DFT results

MgPd2Sn (Fm-3m)
functional: HSE
cell volume per atom: 16.7 Å^3/atom